First-principles data

| compound | symmetry | functional | result |
|---|---|---|---|
| monoclinic C10H4Br2O3 | P2_1/c, no. 14 | r2SCAN+rVV10 | mean Bader basin volume (C) 9.0 Å³; mean Bader basin volume (H) 5.7 Å³; mean Bader basin volume (O) 16.9 Å³; mean Bader basin volume (Br) 32.6 Å³ |
| monoclinic Ti2CeO6 | C2/c, no. 15 | r2SCAN meta-GGA | mean Bader basin volume (Ce) 15.4 Å³; mean Bader basin volume (Ti) 6.8 Å³; mean Bader basin volume (O) 12.8 Å³ |
| SrSc2Si3O10 | P21/m | r2SCAN meta-GGA | mean Bader basin volume (Sr) 17.7 Å³; mean Bader basin volume (Sc) 8.7 Å³; mean Bader basin volume (Si) 2.7 Å³; mean Bader basin volume (O) 14.9 Å³ |
| Ca2Au2Sb | Immm | r2SCAN+rVV10 | mean Bader basin volume (Ca) 14.1 Å³; mean Bader basin volume (Au) 30.0 Å³; mean Bader basin volume (Sb) 33.3 Å³ |
| Mg4AgIn3 | P4/mmm | r2SCAN meta-GGA | mean Bader basin volume (Mg) 7.6 Å³; mean Bader basin volume (Ag) 32.3 Å³; mean Bader basin volume (In) 36.6 Å³ |
| orthorhombic AlZnAu3 | Cmcm, no. 63 | r2SCAN meta-GGA | mean Bader basin volume (Au) 21.0 Å³; mean Bader basin volume (Zn) 10.9 Å³; mean Bader basin volume (Al) 6.6 Å³ |
| monoclinic Y5CS5 | C2/m, no. 12 | r2SCAN meta-GGA | mean Bader basin volume (Y) 14.6 Å³; mean Bader basin volume (C) 22.9 Å³; mean Bader basin volume (S) 29.5 Å³ |
| orthorhombic In2BaGe2 | Pnma, no. 62 | r2SCAN meta-GGA | mean Bader basin volume (Ba) 30.0 Å³; mean Bader basin volume (In) 25.7 Å³; mean Bader basin volume (Ge) 30.4 Å³ |
| monoclinic AgCu7 | C2/m, no. 12 | r2SCAN meta-GGA | mean Bader basin volume (Cu) 11.8 Å³; mean Bader basin volume (Ag) 15.0 Å³ |
| triclinic Al7Ag3 | P-1, no. 2 | r2SCAN meta-GGA | mean Bader basin volume (Ag) 20.2 Å³; mean Bader basin volume (Al) 14.6 Å³ |
| AgAuO2 | P21/c | r2SCAN meta-GGA | mean Bader basin volume (Ag) 19.3 Å³; mean Bader basin volume (Au) 16.8 Å³; mean Bader basin volume (O) 10.8 Å³ |
| tetragonal Bi4AuRh | P4/mmm, no. 123 | r2SCAN+rVV10 | mean Bader basin volume (Rh) 21.0 Å³; mean Bader basin volume (Au) 25.0 Å³; mean Bader basin volume (Bi) 28.0 Å³ |